Computed values

ErSeF (space group #62) by DFT-r2SCAN → VB1–VB2 splitting 0.01 eV
Na2ZrO6H6 (space group #147) by r2SCAN+rVV10 → VB1–VB2 splitting 0.00 eV
C4H3BrN2O (space group #14) by r2SCAN+rVV10 → VB1–VB2 splitting 0.00 eV
titanium nickel arsenide (Ti3Ni4As4) (space group #121) by DFT-r2SCAN → VB1–VB2 splitting 0.00 eV
barium yttrium bismuth oxide (Ba2YBiO6) (space group #148) by DFT-r2SCAN → VB1–VB2 splitting 0.00 eV
VRb2SeS2 (space group #12) by r2SCAN+rVV10 → VB1–VB2 splitting 1.09 eV
potassium calcium copper bromide (K2CaCuBr5) (space group #36) by r2SCAN+rVV10 → VB1–VB2 splitting 0.00 eV
Ba2CaO2Cl2 (space group I4/mmm) by DFT-r2SCAN → VB1–VB2 splitting 0.00 eV